Simulation summary

Compound, Case, Theory, Remark, Result
rutile-structured TiO2 with Ti-site co-substitution of 1 Mg and 1 W per 16-f.u. supercell, "lowest-energy configuration found, zero stress, Fmm2, ideal rutile axes a ≤ b, single domain at 0 K, clamped strain", LDA, the same calculation in r2SCAN+rVV10 missed its lab check; functionals disagree over twofold along one direction; functionals disagree on how polar it is; undoped rutile TiO2 comes out much too soft, mean static dielectric constant ε0 204; static dielectric constant along a 180; static dielectric constant along b 180; total (ionic + electronic) dielectric constant in the c direction 251
O-deficient orthorhombic Pca2_1 Hf0.5Zr0.5O2 with uncompensated vacancies on 3.12% of the O sites, "(001) film, -2% biaxial strain, one Hf16Zr16O62 SQS", r2SCAN, not checked against measurements, "direction-averaged clamped-strain static permittivity 22.0; clamped out-of-plane dielectric constant of the film (static) 23.5; mean optical dielectric constant 5.27; low-frequency dielectric constant along [100], the long axis, at constant strain 19.5; static relative permittivity εr along the b axis at constant strain 23.2; ε33^S (static, polar axis c) 23.5"
"ZrO2:Gd (Pca2₁, 12.5% cation-site substitution, 3.12% of O sites vacant for charge balance)", "(001) film, +2% biaxial strain, one Zr28Gd4O62 SQS", r2SCAN, not checked against measurements; a more distorted form of the stress-free polar phase is lower, "direction-averaged clamped-strain static permittivity 28.9; clamped out-of-plane dielectric constant of the film (static) 32.9; mean optical dielectric constant 4.84; low-frequency dielectric constant along [100], the long axis, at constant strain 23.0; static relative permittivity εr along the b axis at constant strain 30.9; ε33^S (static, polar axis c) 32.9"
anatase TiO2 with 3 B_Ti + 1 B_i per 12 f.u., "energetically most favorable arrangement found, stress-free cell (P1), referred to ideal anatase axes with a ≤ b, mechanically clamped single-domain response at 0 K", LDA, the same calculation in r2SCAN+rVV10 missed its lab check, mean static dielectric constant ε0 21.1; static dielectric constant along a 23.3; static dielectric constant along b 24.1; total (ionic + electronic) dielectric constant in the c direction 16.0
polar orthorhombic (Pca21) HfO2 with Ba on 6.25% of the cation sites and Ta on 12.5% of the cation sites, "stress-free, one quasi-random Hf26Ta4Ba2O64 cell", r2SCAN+rVV10, -, "direction-averaged clamped-strain static permittivity 23.8; low-frequency dielectric constant along [100], the long axis, at constant strain 21.5; static relative permittivity εr along the b axis at constant strain 26.0; ε33^S (static, polar axis c) 23.9"
"anatase TiO2:Sc,Li (1 Sc replacing Ti, 1 interstitial Li, 16-formula-unit cell)", "lowest-energy arrangement found, stress-free, space group Pmm2, ideal anatase cell axes with a ≤ b, single domain at 0 K and fixed strain", PBEsol, the same calculation in r2SCAN+rVV10 missed its lab check, mean static dielectric constant ε0 77.3; static dielectric constant along a 113; static dielectric constant along b 91.2; total (ionic + electronic) dielectric constant in the c direction 28.1
magnesium-doped tetragonal Hf0.25Zr0.75O2 (space group P42/nmc) with Mg on 3.12% of its cation sites and compensating vacancies on 1.56% of its O sites, "zero stress, one Zr24Hf7MgO63 special quasirandom structure (SQS)", LDA, the same calculation in r2SCAN+rVV10 missed its lab check, "direction-averaged clamped-strain static permittivity 41.2; smallest principal value of εr^S (static) 20.6; intermediate principal value of the clamped static dielectric tensor 50.6; ε_max^S (static, largest principal value) 52.4"
polar orthorhombic (Pca21) HfO2 with Sr on 6.25% of the cation sites and Nb on 12.5% of the cation sites, "stress-free, one quasi-random Hf26Nb4Sr2O64 cell", PBEsol, -, "direction-averaged clamped-strain static permittivity 26.6; low-frequency dielectric constant along [100], the long axis, at constant strain 22.6; static relative permittivity εr along the b axis at constant strain 30.8; ε33^S (static, polar axis c) 26.4"
Pca2_1 ZrO2:Sr with 3.12% Sr on the cation sublattice and 1.56% compensating plus 1.56% uncompensated V_O on the O sublattice, "zero stress, one Zr31SrO62 special quasirandom structure (SQS)", HSE06, not checked against measurements, "direction-averaged clamped-strain static permittivity 25.3; mean optical dielectric constant 4.79; low-frequency dielectric constant along [100], the long axis, at constant strain 21.4; static relative permittivity εr along the b axis at constant strain 26.4; ε33^S (static, polar axis c) 28.0"
polar Pca2₁ HfO2 with anion-site N at 3.12% and charge-compensating O vacancies at 1.56% of the O sites, "(001) film under -2% biaxial epitaxial strain, Hf32O61N2 cell", r2SCAN, not checked against measurements, "direction-averaged clamped-strain static permittivity 19.9; clamped out-of-plane dielectric constant of the film (static) 21.3; mean optical dielectric constant 4.80; low-frequency dielectric constant along [100], the long axis, at constant strain 17.9; static relative permittivity εr along the b axis at constant strain 20.5; ε33^S (static, polar axis c) 21.3"
"HfO2 (monoclinic, P21/c) with an Se anion-site fraction of 6.25%", "σ = 0, Hf32O60Se4 supercell", r2SCAN+rVV10, -, "direction-averaged clamped-strain static permittivity 20.2; smallest principal value of εr^S (static) 16.9; intermediate principal value of the clamped static dielectric tensor 20.9; ε_max^S (static, largest principal value) 22.7"
polar orthorhombic (Pca21) HfO2 with Y on 12.5% of the cation sites and compensating vacancies on 3.12% of the O sites, "(111) film at -2% biaxial strain, one quasi-random Hf28Y4O62 cell", r2SCAN+rVV10, not checked against measurements, "direction-averaged clamped-strain static permittivity 20.8; clamped out-of-plane dielectric constant of the film (static) 21.7; mean optical dielectric constant 4.60; low-frequency dielectric constant along [100], the long axis, at constant strain 18.5; static relative permittivity εr along the b axis at constant strain 21.4; ε33^S (static, polar axis c) 22.4"
tetragonal (P42/nmc) phase of Hf0.5Zr0.5O2 with cation-site Ga on 3.12% of cation sites and anion-site F on 1.56% of anion sites, "zero stress, one Zr16Hf15GaO63F special quasirandom structure (SQS)", r2SCAN, "the same calculation in r2SCAN+rVV10 missed its lab check; the tetragonal cell is distorted, and is tetragonal only on average; functionals disagree widely", "direction-averaged clamped-strain static permittivity 31.6; smallest principal value of εr^S (static) 18.3; intermediate principal value of the clamped static dielectric tensor 34.4; ε_max^S (static, largest principal value) 42.1"
anatase TiO2 with 1 Zn for Ti and 1 W for Ti in 16 formula units, "lowest arrangement found, stress-free, space group Pmm2, the ideal anatase cell's axes a ≤ b, single domain at 0 K and fixed strain", LDA, the same calculation in r2SCAN+rVV10 missed its lab check, mean static dielectric constant ε0 42.8; static dielectric constant along a 59.1; static dielectric constant along b 44.6; total (ionic + electronic) dielectric constant in the c direction 24.7
monoclinic (P21/c) ZrO2 with Al on 6.25% of the cation sites and Cl on 3.12% of the anion sites, "stress-free, one quasi-random Zr30Al2O62Cl2 cell", r2SCAN+rVV10, -, "direction-averaged clamped-strain static permittivity 19.4; smallest principal value of εr^S (static) 16.5; intermediate principal value of the clamped static dielectric tensor 20.2; ε_max^S (static, largest principal value) 21.7"
monoclinic (P21/c) Hf0.5Zr0.5O2 with Ba on 3.12% of the cation sites and W on 3.12% of the cation sites, "stress-free, one quasi-random Hf15Zr15BaWO64 cell", r2SCAN, -, "direction-averaged clamped-strain static permittivity 20.6; smallest principal value of εr^S (static) 16.7; intermediate principal value of the clamped static dielectric tensor 21.6; ε_max^S (static, largest principal value) 23.4"
cation-codoped polar orthorhombic HfO2 containing Ba (3.12% of cation sites) and Ta (6.25% of cation sites), "zero stress, one Hf29Ta2BaO64 special quasirandom structure (SQS)", PBEsol, -, "direction-averaged clamped-strain static permittivity 23.9; low-frequency dielectric constant along [100], the long axis, at constant strain 21.4; static relative permittivity εr along the b axis at constant strain 27.0; ε33^S (static, polar axis c) 23.5"
rocksalt MgO/ZnO (001) superlattice, "1:1 cation-plane layering, stress-free cell, P4/mmm symmetry, pc axes with a ≤ b, single domain at 0 K under fixed strain", PBEsol, "not checked against measurements; r2SCAN+rVV10 misses the rise in permittivity seen in real (Be,Mg)O films", mean static dielectric constant ε0 16.4; static k value (out of plane) 15.9; static dielectric constant along a 16.6; static dielectric constant along b 16.6; total (ionic + electronic) dielectric constant in the c direction 15.9
"ZrO2 with the monoclinic P21/c structure, C incorporated on 1.56% of anion sites, O-site vacancies (1.56%) providing charge compensation", "σ = 0, Zr32CO62 supercell", LDA, -, "direction-averaged clamped-strain static permittivity 19.4; smallest principal value of εr^S (static) 16.5; intermediate principal value of the clamped static dielectric tensor 20.3; ε_max^S (static, largest principal value) 21.5"
"Al-doped m-ZrO2 (P21/c, 6.25% cation substitution, 1.56% of O sites vacant for charge compensation, dopants filling successive cation planes normal to the polar-phase c axis)", "σ = 0, Zr30Al2O63 supercell", PBEsol, -, "direction-averaged clamped-strain static permittivity 20.5; smallest principal value of εr^S (static) 17.3; intermediate principal value of the clamped static dielectric tensor 21.0; ε_max^S (static, largest principal value) 23.1"
"ZrO2:Nd (Pca2₁, 6.25% cation-site substitution, 1.56% of O sites vacant for charge balance)", "(111) film, +2% biaxial strain, one Zr30Nd2O63 SQS", r2SCAN, not checked against measurements, "direction-averaged clamped-strain static permittivity 31.5; clamped out-of-plane dielectric constant of the film (static) 30.3; mean optical dielectric constant 4.96; low-frequency dielectric constant along [100], the long axis, at constant strain 23.3; static relative permittivity εr along the b axis at constant strain 32.5; ε33^S (static, polar axis c) 38.6"
polar Pca2₁ Hf0.5Zr0.5O2 with cation-site Ta and anion-site N fractions of 12.5% and 6.25% respectively, "zero stress, one Hf14Zr14Ta4O60N4 special quasirandom structure (SQS)", HSE06, -, "direction-averaged clamped-strain static permittivity 24.2; low-frequency dielectric constant along [100], the long axis, at constant strain 20.9; static relative permittivity εr along the b axis at constant strain 25.5; ε33^S (static, polar axis c) 26.3"
polar orthorhombic (Pca21) HfO2 with La on 12.5% of the cation sites and F on 6.25% of the anion sites, "stress-free, one quasi-random Hf28La4O60F4 cell", PBEsol, -, "direction-averaged clamped-strain static permittivity 23.3; low-frequency dielectric constant along [100], the long axis, at constant strain 21.2; static relative permittivity εr along the b axis at constant strain 24.6; ε33^S (static, polar axis c) 24.3"
tetragonal (P42/nmc) phase of Hf0.5Zr0.5O2 with cation-site Y on 12.5% of cation sites and anion-site F on 6.25% of anion sites, "zero stress, one Hf14Zr14Y4O60F4 special quasirandom structure (SQS)", PBEsol, "the same calculation in r2SCAN+rVV10 missed its lab check; the tetragonal cell is distorted, and is tetragonal only on average; the cell is held, and may deform if free; linear only in small fields; functionals disagree widely; the atoms moved further after the cell was relaxed, which leaves some stress", "direction-averaged clamped-strain static permittivity 31.2; smallest principal value of εr^S (static) 21.1; intermediate principal value of the clamped static dielectric tensor 32.8; ε_max^S (static, largest principal value) 39.6"